Simulation summary

HfTiCN (P4/mmm), on the lattice of HfZrCN
functional: WC
D(E) averaged from about 0.2 eV below to about 0.2 eV above EF: 0.322 states/eV per atom
mean Fermi velocity ⟨vF⟩: 6.252 10⁵ m/s

ZrTi2Hf2N5 (R3m, No. 160), in the ZrTi2Nb2N5 lattice
functional: DFT (r2SCAN)
⟨dNN⟩: 2.174 angstrom
avg. NN distance at the Hf site (6 neighbors): 2.210 angstrom